Calculated properties

orthorhombic ordered Zr0.5Ti0.5O2 [Cmmm], -1.5% uniaxial strain parallel to [001] | GGA-PBE | longest Ti bond length in the first coordination shell 1.997 Å | mean transverse normal strain 0.508 %